Computed values

Crystal  Space group  System  Theory  Remark  Result  observed
CaCu5-type SrPt<sub>5</sub>  -  -  r2SCAN+rVV10  -  density of states within about 0.4 eV of the Fermi level 0.608 states/eV per atom  -
Na3Ag2Cl5  Immm  neutral Na interstitial, 30-atom cell, from the pure elements  r2SCAN  -  defect formation energy 0.0 eV  -
HfCoNiSi<sub>2</sub>(100)  P4/nmm  7.4 Å thick film  PBEsol  -  surface energy 2.7 J/m2  -
GeSiC  P3m1  -  PBE  -  density of states within about 0.2 eV of the Fermi level 0.208 states/eV per atom  -
Si<sub>2</sub>CGe(11-20)  R3m  7.1 Å thick film  PBE+D3  -  density of states within about 0.2 eV of the Fermi level 0.191 states/eV per atom  -
MoSeTe  P2<sub>1</sub>/m  -  PBE  -  density of states within about 0.4 eV of the Fermi level 0.350 states/eV per atom  -
TaMoS<sub>3</sub>Se  P3m1  neutral molybdenum on the tantalum site (MoTa), 24-atom simulation cell, with respect to the elemental phases  PET-MAD-S 1.6 (machine-learned potential)  doubtful: it includes the strain energy of another functional's geometry  defect formation energy 0.5 eV  -
Ga4Al3As7  Cm  Sn substituting for As (site 3 of 7), 1 in 21  r2SCAN  -  lattice constant a 6.971 Å; lattice constant b 4.027 Å; lattice constant c 23.13 Å; mean distance from the doped site to its 4 nearest neighbours 2.574 Å; change in volume per atom 1.250 %  -
NbWMoSi<sub>6</sub>(100)  Fmm2  6.8 Å thick film  PBEsol  -  surface energy 2.4 J/m2  -
CNH<sub>6</sub>F  R3m  free-standing 2D crystal, 3-layer-thick film  HSEsol  doubtful  electron affinity 6.9 eV  -
ordered Hf<sub>0.25</sub>Zr<sub>0.25</sub>Ti<sub>0.5</sub>O<sub>2</sub>  P422  -  PBEsol  doubtful  hole mass (harmonic mean over directions) 2.590 m_e  -
ordered MgI<sub>1.25</sub>Br<sub>0.75</sub>  Cm  -  PET-OMAD-S+D3(BJ) (machine-learned potential)  -  volume 29 Å³/atom  -
SnSi11  C2  -  mBJ  -  hole mass (harmonic mean over directions) 0.251 m_e  -
Ge5SnSiC5  Pm  -  r2SCAN  -  energy of formation 0.7 eV/atom  -
ordered NiGe<sub>0.5</sub>Si<sub>0.5</sub>  Pmc2<sub>1</sub>  -  PBEsol  -  lattice constant a 3.423 Å; lattice constant b 5.630 Å; lattice constant c 5.178 Å; density 7.260 g/cm³; mean distance to the nearest neighbour 2.292 Å; shortest distance between two atoms 2.268 Å  -
ZrSSe  Imma  -  HSEsol  -  calculated widest gap near the Fermi level 0.677 eV; calculated gap between filled and empty levels 0.677 eV  ZrSSe (P-3m1): band gap = 1.46 eV (single crystal, n-type, approximate)
GaSe  -  free-standing 2D crystal  PBE  -  lattice constant a 3.820 Å; height between the outermost atoms 4.835 Å  -
3C-SiC  F-43m  -  HSE03  -  calculated widest gap near the Fermi level 2.033 eV; calculated gap between filled and empty levels 2.033 eV  band gap = 2.2 eV (3C, 298 K)
ordered Cd<sub>0.4</sub>Zn<sub>0.6</sub>S<sub>0.6</sub>Te<sub>0.4</sub>  R3m  neutral sulfur vacancy (VS) (site 2 of 3), 30-atom supercell  PBEsol  -  calculated widest gap near the Fermi level 0.449 eV; calculated gap between filled and empty levels 0.449 eV  -
TaNbC2  C2  -  PET-OMat-S (machine-learned potential)  -  energy of formation -0.2 eV/atom  -
ordered Mg<sub>0.5</sub>Cd<sub>0.5</sub>Te(11-20)  P3m1  6.8 Å thick film  HSE06@PBE  -  ionization energy 6.0 eV  -
SrCaCl4  R-3m  -  PBE  -  energy of formation -2.5 eV/atom  -
Bi<sub>3</sub>Sb<sub>3</sub>Se<sub>3</sub>TeS<sub>5</sub>  -  free-standing 2D crystal  PBEsol  -  calculated band gap 0.7 eV  -
ordered W<sub>0.5</sub>Mo<sub>0.5</sub>O<sub>2</sub>  Cm  -  PBEsol+U  -  calculated smallest direct gap 1.423 eV  -
Bi2Te3-type In<sub>2</sub>Te<sub>3</sub>  -  free-standing 2D crystal, 2-layer-thick film  r2SCAN+D3(BJ)  -  calculated band gap 0.0 eV  bulk In2Te3 (F-43m): band gap = 1.2 eV
BAlN<sub>2</sub>(100)  Pmn2<sub>1</sub>  12.7 Å thick film  r2SCAN+rVV10  -  electron affinity 2.0 eV  -
GeC<sub>3</sub>  P-4m2  neutral germanium vacancy (VGe), C-rich limit, 32-atom supercell  PBEsol  -  defect formation energy 4.6 eV  -
Fe<sub>6</sub>CoPtPd<sub>2</sub>Ni<sub>2</sub>  Cm  -  PBEsol  -  density 10.54 g/cm³; mean distance to the nearest neighbour 2.512 Å; lattice constant a 7.336 Å; lattice constant b 7.253 Å; lattice constant c 5.744 Å; β of the conventional cell 108.6 °  -
MnP2GeSe6  -  neutral Ge-on-P antisite in a sheet, 30-atom cell, from the pure elements  PBEsol  -  defect formation energy -0.5 eV  -
Fe3Ge  Pm-3m  (111) surface, 4.1 Å film  PBEsol  -  surface energy 1.9 J/m2  -
BiSbTe3  -  sheet  LDA  -  electron affinity 4.5 eV  -
NbN(110)  I4<sub>1</sub>md  7.2 Å thick film  PBE  -  mean distance to the nearest neighbour 2.140 Å; distance between the film's outermost nuclei 6.055 Å; shortest distance between two atoms 2.101 Å  -